wurtzite GaN (P63mc, No. 186), interstitial Ti atom, charge +3, spin 1/2, about Cs symmetry, nucleus: Ga with 4 N at 1.93 to 2.05 Å, 4.2 Å from the atom with the most spin, mean of 2 alike / HSE06 / quadrupole coupling eQVzz/h of ⁶⁹Ga: 27.0 MHz / field-gradient asymmetry η: 0.13 / net spin on the atom (in its Voronoi cell): 0.000 electrons / net p spin on the atom (in its PAW sphere): -0.001 electrons
beta-Ga2O3, interstitial N atom, charge +2, spin 1/2, about C1 symmetry, nucleus: Ga with 6 O at 1.91 to 2.17 Å, 3.28 Å from the atom with the most spin / r2SCAN on HSE06 geometries / quadrupole coupling eQVzz/h of ⁶⁹Ga: 23.5 MHz / net spin on the atom (in its Voronoi cell): 0.007 electrons